Computed values

formula & symmetry & system & theory & result \\
\hline
KNaLiAs & R3m, rhombohedral & in the KNaLiP lattice & DFT (PBEsol) & electronic DOS in a window of about ±0.2 eV centered on the Fermi energy 0.082 states/eV per atom \\
ordered Ga1.5Al0.5NAs & P3m1, trigonal & - & r2SCAN+rVV10 & electronic DOS in a window of about ±0.2 eV centered on the Fermi energy 0.101 states/eV per atom \\
LaPtBN & P4/nmm, tetragonal & - & r2SCAN+rVV10 & electronic DOS in a window of about ±0.2 eV centered on the Fermi energy 0.284 states/eV per atom \\
V2CAl & R-3m & on the lattice of V2CSn & SG4 & electronic DOS in a window of about ±0.2 eV centered on the Fermi energy 0.908 states/eV per atom; avg. Fermi velocity v_F 2.354 10⁵ m/s \\
Sn2Pb3Si3 & Cmm2, orthorhombic & +1% (001) biaxial strain, out-of-plane dimension fixed & DFT (PBEsol) & electronic DOS in a window of about ±0.2 eV centered on the Fermi energy 0.186 states/eV per atom; E_strained − E_unstrained 1.835 meV per atom; average in-plane normal stress (+ tensile, − compressive) 0.958 GPa \\
Co2Ni3Ag & P4/mmm, tetragonal & (001) plane strained biaxially by +0.75% & MGGAC & electronic DOS in a window of about ±0.2 eV centered on the Fermi energy 0.878 states/eV per atom; DOS spin polarization near E_F -68.79 %; maximum spin magnetic moment on a single atom 2.027 Bohr magnetons \\
TiNbCr4 & F-43m, cubic & - & r2SCAN meta-GGA & electronic DOS in a window of about ±0.2 eV centered on the Fermi energy 0.585 states/eV per atom \\
Zr2RuN3 & P-3m1 & on the lattice of Zr2NbN3 & LAK & electronic DOS in a window of about ±0.2 eV centered on the Fermi energy 0.307 states/eV per atom \\